First-principles data

rhombohedral CoNi₂Al₂ (space group R-3m, #166), (0001)-oriented surface, 9.7 Å thin film by DFT (PBEsol) => work function Φ 4.8 eV
BiAs3S6 (space group P21/m), sheet, 1 layer by rVV10 => conduction band minimum below the vacuum level 4.7 eV
tetragonal NbVB (space group I4/mmm, #139), (100)-oriented surface, 6.6 Å thin film by DFT (PBEsol) => work function Φ 3.9 eV
ZnSiAsP (space group I212121) by DFT (PBEsol) => atomic volume 20 Å^3/atom
cubic PuCo₂ (space group Fd-3m, #227) by DFT (PBEsol) (remark: doubtful) => density of electronic states g(E) within roughly 0.4 eV on either side of the Fermi level 2.264 states/eV per atom, spin polarisation near the Fermi level 72.19 %, maximum local spin moment 4.479 Bohr magnetons
hexagonal Ta₃VN₄ (space group P-6m2, #187), neutral interstitial O atom (Oᵢ), calculated in a cell of 32 atoms by DFT (PBEsol) => calculated gap between the highest occupied and lowest unoccupied levels 0.000 eV
trigonal Sc₃Si₅ (space group P31m, #157), neutral Sc self-interstitial (Scᵢ), 24-atom supercell, Sc-rich conditions by r2SCAN meta-GGA => E_f 1.8 eV
double perovskite Ba₂NiMoO₆ (space group Fm-3m, #225) by HSE06 hybrid DFT => net spin moment 0.2 μB per atom